Compound; Symmetry; Method; Result
Sc6Ga2ON; Fm-3m; DFT-r2SCAN; "Sc 3d orbital occupancy per atom 1.8; centre of gravity of the occupied Sc 3d states with respect to the Fermi energy -2.33 eV; Ga 4s orbital occupancy per atom 1.2; centre of gravity of the occupied Ga 4s states with respect to the Fermi energy -6.88 eV; Ga 4p orbital occupancy per atom 2.8; centre of gravity of the occupied Ga 4p states with respect to the Fermi energy -2.24 eV"
TlMnP3O9; Pnma; r²SCAN+U; "Tl 6s orbital occupancy per atom 2.0; band center ε_6s − E_VBM of occupied Tl states -3.12 eV; Tl 6p orbital occupancy per atom 0.4; band center ε_6p − E_VBM of occupied Tl states -4.22 eV; Mn 3d orbital occupancy per atom 5.1; band center ε_3d − E_VBM of occupied Mn states -1.46 eV"
CeSiBO5; P31; r²SCAN+U; "Ce 5d orbital occupancy per atom 1.0; band center ε_5d − E_VBM of occupied Ce states -5.19 eV; Ce 4f orbital occupancy per atom 1.2; band center ε_4f − E_VBM of occupied Ce states -0.24 eV; Si 3p orbital occupancy per atom 0.9; band center ε_3p − E_VBM of occupied Si states -6.48 eV"
Rb4U3SnO12; Im-3m; DFT-r2SCAN; "Rb 4p orbital occupancy per atom 5.9; band center ε_4p − E_VBM of occupied Rb states -10.03 eV; U 6d orbital occupancy per atom 1.8; band center ε_6d − E_VBM of occupied U states -3.99 eV; U 5f orbital occupancy per atom 2.5; band center ε_5f − E_VBM of occupied U states -2.84 eV"
Ba2PdGa3Sn4; P-4m2; DFT-r2SCAN; "Ga 4p orbital occupancy per atom 2.3; centre of gravity of the occupied Ga 4p states with respect to the Fermi energy -3.66 eV; Sn 5s orbital occupancy per atom 1.4; centre of gravity of the occupied Sn 5s states with respect to the Fermi energy -7.41 eV; Sn 5p orbital occupancy per atom 2.8; centre of gravity of the occupied Sn 5p states with respect to the Fermi energy -3.03 eV"
RaAtF; P4/nmm; r²SCAN+rVV10; "At 6p orbital occupancy per atom 5.7; band center ε_6p − E_VBM of occupied At states -0.94 eV; F 2p orbital occupancy per atom 5.8; band center ε_2p − E_VBM of occupied F states -3.82 eV"
RbAg(NO3)2; P21/c; DFT-r2SCAN; "Rb 4p orbital occupancy per atom 6.0; band center ε_4p − E_VBM of occupied Rb states -9.07 eV; Ag 4d orbital occupancy per atom 9.9; band center ε_4d − E_VBM of occupied Ag states -1.15 eV; N 2p orbital occupancy per atom 1.8; band center ε_2p − E_VBM of occupied N states -8.29 eV"
LiNiPdO4; Imma; r²SCAN+U; "Ni 3d orbital occupancy per atom 8.1; band center ε_3d − E_VBM of occupied Ni states -3.61 eV; Pd 4d orbital occupancy per atom 7.8; band center ε_4d − E_VBM of occupied Pd states -4.06 eV; O 2p orbital occupancy per atom 4.9; band center ε_2p − E_VBM of occupied O states -3.53 eV"
Cs2SnAs2O6; P-3m1; DFT-r2SCAN; "As 4s orbital occupancy per atom 1.3; band center ε_4s − E_VBM of occupied As states -6.83 eV; As 4p orbital occupancy per atom 1.8; band center ε_4p − E_VBM of occupied As states -3.64 eV; O 2p orbital occupancy per atom 5.0; band center ε_2p − E_VBM of occupied O states -2.86 eV"
RbPbPO4; P2_1/m; DFT-r2SCAN; "Rb 4p orbital occupancy per atom 6.0; band center ε_4p − E_VBM of occupied Rb states -8.79 eV; Pb 6s orbital occupancy per atom 1.8; band center ε_6s − E_VBM of occupied Pb states -5.17 eV; Pb 6p orbital occupancy per atom 1.0; band center ε_6p − E_VBM of occupied Pb states -2.84 eV"
Mg3Rh4Ge; P4/mmm; DFT-r2SCAN; "Rh 4d orbital occupancy per atom 8.7; centre of gravity of the occupied Rh 4d states with respect to the Fermi energy -2.20 eV; Ge 4s orbital occupancy per atom 1.4; centre of gravity of the occupied Ge 4s states with respect to the Fermi energy -9.47 eV; Ge 4p orbital occupancy per atom 2.9; centre of gravity of the occupied Ge 4p states with respect to the Fermi energy -4.16 eV"
La2Ir4AuSn3; P-4m2; DFT-r2SCAN; "Au 5d orbital occupancy per atom 9.6; centre of gravity of the occupied Au 5d states with respect to the Fermi energy -4.79 eV; Sn 5s orbital occupancy per atom 1.4; centre of gravity of the occupied Sn 5s states with respect to the Fermi energy -8.17 eV; Sn 5p orbital occupancy per atom 2.7; centre of gravity of the occupied Sn 5p states with respect to the Fermi energy -3.59 eV"
Ag6Au5Ga; Immm; DFT-r2SCAN; "Ga 4p orbital occupancy per atom 2.5; centre of gravity of the occupied Ga 4p states with respect to the Fermi energy -3.77 eV"
CsNdZnSe3; Cmcm; r²SCAN+rVV10; "Cs 5p orbital occupancy per atom 6.0; band center ε_5p − E_VBM of occupied Cs states -7.81 eV; Nd 5d orbital occupancy per atom 1.9; Zn 3d orbital occupancy per atom 10; band center ε_3d − E_VBM of occupied Zn states -6.34 eV; Se 4p orbital occupancy per atom 4.9"
Zr3AsN; Cmcm; DFT-r2SCAN; "N 2p orbital occupancy per atom 4.1; centre of gravity of the occupied N 2p states with respect to the Fermi energy -5.01 eV"
Mg2CdTeSe2; Cmc2_1; r²SCAN+rVV10; "Se 4p orbital occupancy per atom 5.4; band center ε_4p − E_VBM of occupied Se states -1.88 eV"